{"compound": "trigonal Pb2S3Se3Sn4", "space_group": "P3m1", "system": "neutral S-on-Sn antisite defect (site 4 of 4), 36-atom cell", "method": "PBEsol", "average outward movement of the atoms coordinating the defect site [Å]": 0.170, "largest host-atom relaxation distance [Å]": 0.782}
{"compound": "trigonal Al4BaO8Sr", "space_group": "P-31m", "system": "neutral missing Al atom, 42-atom cell", "method": "r2SCAN", "average outward movement of the atoms coordinating the defect site [Å]": 0.237, "largest host-atom relaxation distance [Å]": 0.402}
{"compound": "MgCd2Zn3Te6", "space_group": "Pm", "system": "neutral Te vacancy (site 4 of 6), 24-atom cell", "method": "HSE06", "average outward movement of the atoms coordinating the defect site [Å]": -0.196, "largest host-atom relaxation distance [Å]": 0.832}
{"compound": "monoclinic Cd4HgSe8Zn3", "space_group": "Cm", "system": "neutral missing Cd atom (site 1 of 4), 32-atom cell", "method": "r2SCAN", "average outward movement of the atoms coordinating the defect site [Å]": -0.177, "largest host-atom relaxation distance [Å]": 0.372}
{"compound": "tetragonal Al4NiPt2Ru", "space_group": "I4/mmm", "system": "neutral Ni-on-Ru antisite defect, 32-atom cell", "method": "r2SCAN", "average outward movement of the atoms coordinating the defect site [Å]": 0.001, "largest host-atom relaxation distance [Å]": 0.116}
{"compound": "cubic MoW7", "space_group": "Im-3m", "system": "neutral missing W atom (next to 2 Mo and 6 W), 32-atom cell", "method": "r2SCAN", "average outward movement of the atoms coordinating the defect site [Å]": -0.022, "largest host-atom relaxation distance [Å]": 0.027}
{"compound": "CaMgPO4F", "space_group": "C2/c", "system": "neutral Ca-on-Mg antisite, 32-atom cell", "method": "r2SCAN", "average outward movement of the atoms coordinating the defect site [Å]": 0.167, "largest host-atom relaxation distance [Å]": 0.249}
{"compound": "rhombohedral BiO3Sr", "space_group": "R3", "system": "neutral missing Sr atom (site 1 of 2), 30-atom cell", "method": "r2SCAN", "average outward movement of the atoms coordinating the defect site [Å]": 0.276, "largest host-atom relaxation distance [Å]": 0.369}
{"compound": "monoclinic HfNbSi6Ti", "space_group": "Cm", "system": "neutral missing Si atom (next to 4 Hf, 4 Si and 1 Ti), 36-atom cell", "method": "r2SCAN", "average outward movement of the atoms coordinating the defect site [Å]": 0.057, "largest host-atom relaxation distance [Å]": 0.194}
{"compound": "monoclinic CrITe2", "space_group": "C2/m", "system": "neutral I-on-Te antisite defect (next to 1 Cr and 2 Te), 24-atom cell", "method": "r²SCAN+D3(BJ)", "average outward movement of the atoms coordinating the defect site [Å]": 0.129, "largest host-atom relaxation distance [Å]": 0.438}
{"compound": "monoclinic CdHg5STe5", "space_group": "Cm", "system": "neutral missing Te atom (site 3 of 5), 36-atom cell", "method": "r2SCAN", "average outward movement of the atoms coordinating the defect site [Å]": -0.222, "largest host-atom relaxation distance [Å]": 2.244}
{"compound": "trigonal Cd4Mg2S3Se3", "space_group": "P3m1", "system": "neutral missing Se atom (next to 1 Cd and 3 Mg), 48-atom cell", "method": "r2SCAN", "average outward movement of the atoms coordinating the defect site [Å]": -0.293, "largest host-atom relaxation distance [Å]": 0.964}
{"compound": "HfRhSi", "space_group": "Pnma", "system": "neutral Hf vacancy, 24-atom cell", "method": "r2SCAN", "average outward movement of the atoms coordinating the defect site [Å]": -0.030, "largest host-atom relaxation distance [Å]": 0.180}
{"compound": "hexagonal MoNi7", "space_group": "P-6m2", "system": "neutral missing Ni atom (site 1 of 3), 24-atom cell", "method": "r2SCAN", "average outward movement of the atoms coordinating the defect site [Å]": -0.018, "largest host-atom relaxation distance [Å]": 0.026}
{"compound": "orthorhombic Ag2AlBaSe4", "space_group": "I222", "system": "neutral Ag-on-Al antisite defect, 32-atom cell", "method": "r2SCAN", "average outward movement of the atoms coordinating the defect site [Å]": 0.196, "largest host-atom relaxation distance [Å]": 0.507}
{"compound": "tetragonal CrFe2Pt9", "space_group": "P4/mmm", "system": "neutral missing Fe atom, 48-atom cell", "method": "r2SCAN", "remark": "not the ground state", "average outward movement of the atoms coordinating the defect site [Å]": -0.009, "largest host-atom relaxation distance [Å]": 0.045}